Simulation summary

## hydroxylated α-Al2O3(0001), with 15.3 bridging OH per nm², Cl atom (in Cl2Zr; bonded to Zr; accepting an H bond from O) of the adsorbed product of the step O-H* + O-ZrCl3* → (O)2ZrCl2* + HCl (earlier: ZrCl4 binds at O-H and loses Cl as HCl), coverage 0.73 per nm²
HSE06 ΔSCF on r2SCAN+rVV10 geometries results
remark: its lab check passed, but had no case like this; the product may have lower forms
Cl 2p3/2 BE (vs. E_vac of the adsorbate-free surface, one-point calibration to experiment): 202.69 eV

## HfO2(-111) (monoclinic, clean surface), Cl atom (bonded to 2 Hf of the surface) of reacted SiCl4 (split into Cl3Si (on Hf and O) and Cl (on Hf)), coverage 0.76 × 10¹⁴ cm⁻²
HSE06 ΔSCF on r2SCAN+rVV10 geometries results
remark: its lab check passed, but had no case like this; other products may be lower
Cl 2p3/2 BE (vs. E_vac of the adsorbate-free surface, one-point calibration to experiment): 203.48 eV

## amorphous SiO2 with 4.1 OH per nm², Cl atom (in Cl4Si2; bonded to Si; one of 4 alike) of the adsorbed product of the step O-H* + O-Si(SiCl3)Cl2* → (O)2Si(SiCl3)Cl* + HCl (earlier: Si2Cl6 binds at O-H and loses Cl as HCl; SiCl3 = trichlorosilyl), coverage 0.69 per nm²
HSE06 ΔSCF on r2SCAN+rVV10 geometries results
remark: its lab check passed, but had no case like this; one small patch, and a learned potential made the glass; the surface is metastable, as it has a lower form; the product may have lower forms
Cl 2p3/2 BE (vs. E_vac of the adsorbate-free surface, one-point calibration to experiment): 205.75 eV

## F-covered Si(100)-p(2×1) with all dimers doubly occupied (one F per dimer Si), Cl atom (in Cl3Zr; bonded to Zr; one of 3 alike) of reacted ZrCl4 (split into Cl3FZr (with F from the slab, on F) and Cl (on Si)), coverage 0.85 × 10¹⁴ cm⁻²
PBEsol ΔSCF on r2SCAN+rVV10 geometries results
remark: its lab check passed, but had no case like this; other products may be lower
Cl 2p3/2 BE (vs. E_vac of the adsorbate-free surface, one-point calibration to experiment): 204.66 eV

## Mo(110) (clean surface), Cl atom (in Cl4Mo; bonded to Mo, and to Mo of the surface; one of 2 alike) of the adsorbed product of the step MoCl5 → MoCl4* + Cl*, coverage 0.89 × 10¹⁴ cm⁻²
RPBE ΔSCF on r2SCAN+rVV10 geometries results
remark: its lab check passed, but had no case like this; the product may have lower forms
Fermi-referenced Cl 2p3/2 XPS binding energy calibrated to a single measured peak: 198.92 eV

## bare Ir(111), Cl atom (bonded to 3 Ir of the surface; one of 2 alike) of reacted SOCl2 (split into OS (on Ir) and 2 × Cl (on Ir)), coverage 0.98 per nm²
RPBE ΔSCF on r2SCAN+rVV10 geometries results
remark: other products may be lower
Fermi-referenced Cl 2p3/2 XPS binding energy calibrated to a single measured peak: 198.78 eV

## Ru(0001) (clean surface), Cl atom (bonded to W, and to 2 Ru of the surface; one of 2 alike) of intact adsorbed WCl5, coverage 0.99 × 10¹⁴ cm⁻²
RPBE ΔSCF on r2SCAN+rVV10 geometries results
remark: its lab check passed, but had no case like this; at best metastable, as a reacted form is lower
Fermi-referenced Cl 2p3/2 XPS binding energy calibrated to a single measured peak: 199.01 eV

## pristine RuAl(110), Cl atom (bonded to Mo, and to Ru of the surface) of intact adsorbed MoO2Cl2, coverage 1.00 × 10¹⁴ cm⁻²
r2SCAN ΔSCF on r2SCAN+rVV10 geometries results
remark: its lab check passed, but had no case like this; partly dissociated, with a bond stretched by over 18%; at best metastable, as a reacted form is lower
Fermi-referenced Cl 2p3/2 XPS binding energy calibrated to a single measured peak: 198.90 eV